DFT results

BrSe3Y2 in Immm, orthorhombic by DFT (r2SCAN) → DOS effective mass of electrons mde 3.97 m_0, electron effective mass in the lightest direction 0.13 m_0, interband spacing to the next-higher band at the electron band edge 1.10 eV, m*_DOS,h 1.03 m_0, minimum eigenvalue of the hole effective-mass tensor 0.23 m_0, energy separation to the next band at the valence band maximum 0.17 eV
SSb2Se2 in R-3m, rhombohedral by r2SCAN+rVV10 → DOS effective mass of electrons mde 0.13 m_0, electron effective mass in the lightest direction 0.15 m_0, electron effective mass in the heaviest direction 0.15 m_0, interband spacing to the next-higher band at the electron band edge 0.88 eV, m*_DOS,h 0.17 m_0, minimum eigenvalue of the hole effective-mass tensor 0.14 m_0
PbSn3Se2S2 in Pm by DFT (r2SCAN) → DOS effective mass of electrons mde 0.40 m_0, electron effective mass in the lightest direction 0.18 m_0, electron effective mass in the heaviest direction 0.38 m_0, interband spacing to the next-higher band at the electron band edge 0.81 eV, m*_DOS,h 1.36 m_0, minimum eigenvalue of the hole effective-mass tensor 0.19 m_0
Ba2HfO6Sn in Fm-3m, cubic by DFT (r2SCAN) → DOS effective mass of electrons mde 0.39 m_0, electron effective mass in the lightest direction 0.39 m_0, electron effective mass in the heaviest direction 0.39 m_0, interband spacing to the next-higher band at the electron band edge 0.58 eV, m*_DOS,h 6.75 m_0, minimum eigenvalue of the hole effective-mass tensor 2.02 m_0
Cu2MgTe2 in P-3m1, trigonal by r2SCAN+rVV10 → DOS effective mass of electrons mde 0.75 m_0, electron effective mass in the lightest direction 0.20 m_0, electron effective mass in the heaviest direction 0.23 m_0, interband spacing to the next-higher band at the electron band edge 2.12 eV, m*_DOS,h 3.11 m_0, minimum eigenvalue of the hole effective-mass tensor 0.96 m_0
thallium indium disulfide-II in R-3m, rhombohedral by r2SCAN+rVV10 → DOS effective mass of electrons mde 0.58 m_0, electron effective mass in the lightest direction 0.19 m_0, electron effective mass in the heaviest direction 0.32 m_0, interband spacing to the next-higher band at the electron band edge 1.60 eV, m*_DOS,h 1.00 m_0, minimum eigenvalue of the hole effective-mass tensor 0.14 m_0
wakefieldite (yttrium orthovanadate) by DFT (r2SCAN) → DOS effective mass of electrons mde 1.22 m_0, electron effective mass in the lightest direction 1.02 m_0, electron effective mass in the heaviest direction 1.39 m_0, interband spacing to the next-higher band at the electron band edge 0.72 eV, m*_DOS,h 5.99 m_0, minimum eigenvalue of the hole effective-mass tensor 3.45 m_0
InAlSi2Te6 in R3 by r2SCAN+rVV10 → DOS effective mass of electrons mde 1.70 m_0, electron effective mass in the lightest direction 0.30 m_0, electron effective mass in the heaviest direction 3.92 m_0, interband spacing to the next-higher band at the electron band edge 0.72 eV, m*_DOS,h 2.85 m_0, minimum eigenvalue of the hole effective-mass tensor 0.39 m_0